Calculated properties

Calculations on a free-standing [111] nanowire (d = 1.09 nm) of cubic PtAl in P2_13, #198 (54 atoms per repeat, as Al27Pt27, 300 K, current along the wire) with PBEsol + non-self-consistent spin-orbit coupling on rescaled r2SCAN geometries (remark: not checked against measurements; partly reconstructed from the ideal cut; the k-mesh may miscount a channel) yield a conductance in the ballistic limit of 2.70 G₀, an area-specific ballistic conductance G_bal/A of 0.226 ×10¹⁵ S/m², a Sharvin conductance per unit area relative to the bulk value of 1.12 and a (σ/τ)/(σ/τ)_bulk at equal constant τ of 0.407.